Computed values

| Formula | Case | Functional | Remark | Result |
|---|---|---|---|---|
| non-crystalline In-Ga oxide of metal composition In:Ga = 1:2 | O atom (bonded to 3 Ga at 1.86 to 1.97 Å), pristine structure from quench run 3 | HSE06 on r²SCAN geometries | such values missed their lab check; a learned potential made the glass | C_Q(¹⁷O) 6.31 MHz |
| non-crystalline Ga-Zn oxide of metal composition Ga:Zn = 1:5 | O atom (bonded to 1 Ga and 3 Zn at 1.94 to 2.05 Å), pristine structure from quench run 3 | DFT-r2SCAN | such values missed their lab check; a learned potential made the glass | C_Q(¹⁷O) -2.55 MHz; EFG tensor asymmetry 0.58 |
| non-crystalline Ga-Zn oxide of metal composition Ga:Zn = 1:1 | O atom (bonded to 2 Ga and 1 Zn; 3.54 Å from the defect) at interstitial H (charge +1; as a hydroxyl; nearest metals Ga at 2.4 Å, Ga at 2.5 Å, Ga at 2.6 Å, Zn at 2.9 Å and Zn at 3.1 Å) | LAK on r²SCAN geometries | such values missed their lab check; a learned potential made the glass; includes a lasting rearrangement of the glass | C_Q(¹⁷O) 4.81 MHz |
| amorphous In-Zn oxide (In:Zn = 5:1) | O atom (bonded to 4 In; 3.14 Å from the defect) at interstitial H (charge +1; as a hydroxyl; nearest metals Zn at 2.4 Å, In at 2.6 Å, Zn at 2.7 Å, In at 2.7 Å and In at 2.8 Å) | HSE06 on r²SCAN geometries | such values missed their lab check; a learned potential made the glass | C_Q(¹⁷O) 3.59 MHz |